Simulation summary

## WMo2ReS8 (P3m1), -2% biaxial strain in the (0001) plane
PBE+D3(BJ) results
near-Fermi-level density of states (DOS, window half-width ≈ 0.4 eV): 0.231 states/eV per atom
largest local spin magnetic moment μ_spin: 0.000 μB
energy relative to the unstrained structure: 9.698 meV per atom
average of the two in-plane principal stresses (tension taken as positive): -4.702 GPa